Calculated properties

Compound	Space group	Method	Result
rhombohedral La2SnI2	R-3m	HSE06+D3	volume 40.8 Å³ per atom
rhombohedral KLiTlSb	R3m	PET-OMAD-S (machine-learned potential)	elastic modulus C44 7.71 GPa; ν_VRH 0.268; longitudinal acoustic velocity (polycrystalline average) 2.563 km/s; polycrystalline transverse sound velocity 1.443 km/s; Debye temperature derived from elastic moduli 151.9 K